First-principles data

Formula; Symmetry; Theory; Result
Cs2Au2Te5Se; C2; r2SCAN; volume per atom 38.9 Å^3/atom
cubic HfPdZn2; F-43m; r2SCAN; "mean density of states in a window of roughly ±0.2 eV centred on EF 0.376 states/eV per atom; average band velocity magnitude at EF 5.192 10⁵ m/s"
orthorhombic Pb3SeTe2; Immm; PET-MAD-S 1.6 (machine-learned potential); lowest optical phonon frequency at Γ (imaginary shown as negative) -47.35 cm⁻¹
Pd3GeSi2; P4/mmm; PBEsol; volume per atom 14.5 Å^3/atom